ordered TaReSe0.5Te3.5 (space group No. 156) was studied in rVV10, where its density of states N(E) averaged over approximately E_F ± 0.4 eV equals 0.736 states/eV per atom. Within DFT-PBE, Sr2Ag5Zn5 (space group P6mm) (remark: doubtful) is found to have a density of states N(E) averaged over approximately E_F ± 0.4 eV of 0.485 states/eV per atom. Within DFT-PBEsol, Hf4Zr4C3N5 (space group Cm) (+1.8% shear strain between [100] and [010]) is found to have a density of states N(E) averaged over approximately E_F ± 0.4 eV of 0.261 states/eV per atom, a strain energy of 2.563 meV per atom and a shear component of the stress tensor of 3.846 GPa. Mo1 Re1 S8 W2 (space group No. 44) was studied in DFT (LDA), where its density of states N(E) averaged over approximately E_F ± 0.4 eV equals 0.233 states/eV per atom. Within WC, Ni8GeSi7 (space group Cm) is found to have a density of states N(E) averaged over approximately E_F ± 0.4 eV of 0.280 states/eV per atom. Mn1 Pt1 Sb1 (space group No. 216) was studied in DFT (LDA) (remark: doubtful), where its density of states N(E) averaged over approximately E_F ± 0.4 eV equals 0.277 states/eV per atom. Cr2AgTe4 (space group Fd-3m) (+1% biaxial strain in the (001) plane, other dimensions held) was studied in DFT-PBEsol, where its density of states N(E) averaged over approximately E_F ± 0.4 eV equals 0.333 states/eV per atom, its spin polarisation near the Fermi level equals 37.32 %, its largest local spin magnetic moment μ_spin equals 2.921 μB, its strain energy equals 2.029 meV per atom and its average in-plane stress (tensile positive) equals 1.275 GPa. ordered Mg7Al0.5Ga0.5 (space group No. 38) was studied in DFT-PBEsol, where its density of states N(E) averaged over approximately E_F ± 0.4 eV equals 0.390 states/eV per atom. W2V2S5Te3 (space group Cm) was studied in r2SCAN+D3(BJ), where its density of states N(E) averaged over approximately E_F ± 0.4 eV equals 0.418 states/eV per atom. TaNbO4 (space group Pmmm) was studied in DFT-PBEsol, where its density of states N(E) averaged over approximately E_F ± 0.4 eV equals 0.429 states/eV per atom. Al6 As1 N5 (space group No. 156) was studied in DFT-PBE, where its density of states N(E) averaged over approximately E_F ± 0.4 eV equals 0.097 states/eV per atom. Within DFT-PBEsol, LiMn2O3 (space group C2/c) (+1% biaxial strain in the (100) plane) (remark: not the ground state) is found to have a density of states N(E) averaged over approximately E_F ± 0.4 eV of 0.367 states/eV per atom, a spin polarisation near the Fermi level of -13.33 %, a largest local spin magnetic moment μ_spin of 3.603 μB, a strain energy of 1.750 meV per atom and an average in-plane stress (tensile positive) of 2.949 GPa. Mo1 Nb1 S4 (space group No. 164) (+1.6% biaxial strain parallel to (0001)) was studied in GFN1-xTB (tight binding) (remark: doubtful: it relaxed to a cell whose proportions differ from the given one's by over 8%), where its density of states N(E) averaged over approximately E_F ± 0.4 eV equals 0.470 states/eV per atom, its strain energy equals 4.666 meV per atom and its average in-plane stress (tensile positive) equals 2.522 GPa. Within revPBE, Co1 Ni2 Ru1 Si8 (space group No. 10) (under 7.5 GPa pressure) is found to have a density of states N(E) averaged over approximately E_F ± 0.4 eV of 0.265 states/eV per atom. Within DFT-r2SCAN, Ca1 Ga1 Pt1 (space group No. 62) (+2% uniaxial deformation along [100], cell otherwise fixed) is found to have a density of states N(E) averaged over approximately E_F ± 0.4 eV of 0.524 states/eV per atom, a strain energy of 2.910 meV per atom and a tension-positive uniaxial stress of 2.155 GPa. Within DFT-PBEsol, CoCuRh4O8 (space group F-43m) (-1.5% uniaxial strain along [001]) (remark: doubtful) is found to have a density of states N(E) averaged over approximately E_F ± 0.4 eV of 0.435 states/eV per atom and a spin polarisation near the Fermi level of -26.83 %. Within DFT-PBEsol, C1 N3 Ti8 (space group No. 10) (under 9 GPa pressure) is found to have a density of states N(E) averaged over approximately E_F ± 0.4 eV of 0.517 states/eV per atom. Within rSCAN, MgBi2O5 (space group Cmcm) is found to have a density of states N(E) averaged over approximately E_F ± 0.4 eV of 0.289 states/eV per atom. Within DFT-PBEsol, β-pyrochlore RbOs2O6 is found to have a density of states N(E) averaged over approximately E_F ± 0.4 eV of 0.616 states/eV per atom. Within DFT-PBE, WCoNi2Si8 (space group P4mm) is found to have a density of states N(E) averaged over approximately E_F ± 0.4 eV of 0.300 states/eV per atom. Within DFT-PBEsol, Ba3 O7 Os1 Zr1 (space group No. 107) is found to have a density of states N(E) averaged over approximately E_F ± 0.4 eV of 0.289 states/eV per atom, a spin polarisation near the Fermi level of -0.31 % and a largest local spin magnetic moment μ_spin of 0.104 μB. Within revPBE, C1 S1 Ta2 (space group No. 38) ((001) in-plane biaxial strain of +2.4%, no out-of-plane cell relaxation) (remark: doubtful: the average over energy may be far from the value at the Fermi level itself, and can even change the other way) is found to have a density of states N(E) averaged over approximately E_F ± 0.4 eV of 0.338 states/eV per atom. Nb2MoVO8 (space group Cmm2) was studied in DFT-r2SCAN (remark: not the ground state), where its density of states N(E) averaged over approximately E_F ± 0.4 eV equals 0.233 states/eV per atom, its spin polarisation near the Fermi level equals 49.94 % and its largest local spin magnetic moment μ_spin equals 1.412 μB. Hf3 Mo3 N8 Nb2 (space group No. 6) was studied in rVV10, where its density of states N(E) averaged over approximately E_F ± 0.4 eV equals 0.388 states/eV per atom. Cr3 Mo1 O8 (space group No. 10) (under uniaxial strain of -2.4% in the [001] direction) was studied in PBE+U, where its density of states N(E) averaged over approximately E_F ± 0.4 eV equals 0.220 states/eV per atom, its spin polarisation near the Fermi level equals 72.32 % and its largest local spin magnetic moment μ_spin equals 2.690 μB. Within DFT-PBE, TiCo6Sn3Si3 (space group P3m1) is found to have a density of states N(E) averaged over approximately E_F ± 0.4 eV of 0.887 states/eV per atom, a spin polarisation near the Fermi level of -0.76 % and a largest local spin magnetic moment μ_spin of 0.293 μB. Within DFT-r2SCAN, Hf1 O8 Ti2 W1 (space group No. 8) is found to have a density of states N(E) averaged over approximately E_F ± 0.4 eV of 0.315 states/eV per atom. Ag3 Bi2 O6 Sb1 (space group No. 164) was studied in DFT-r2SCAN, where its density of states N(E) averaged over approximately E_F ± 0.4 eV equals 0.094 states/eV per atom. Mo1 Nb1 S4 Se4 W2 (space group No. 187) was studied in r2SCAN+rVV10, where its density of states N(E) averaged over approximately E_F ± 0.4 eV equals 0.221 states/eV per atom. Within DFT-r2SCAN, Mo4 N6 W1 Zr1 (space group No. 156) (+3% uniaxial deformation along [1-100], cell otherwise fixed) is found to have a density of states N(E) averaged over approximately E_F ± 0.4 eV of 0.427 states/eV per atom, a strain energy of 14.86 meV per atom and a tension-positive uniaxial stress of 15.32 GPa. Within DFT-PBEsol, Ir1 Si8 Ti4 W3 (space group No. 6) (under 4 GPa pressure) is found to have a density of states N(E) averaged over approximately E_F ± 0.4 eV of 0.617 states/eV per atom. Co6 Ge6 Hf1 (space group No. 191) was studied in DFT-r2SCAN, where its density of states N(E) averaged over approximately E_F ± 0.4 eV equals 0.562 states/eV per atom.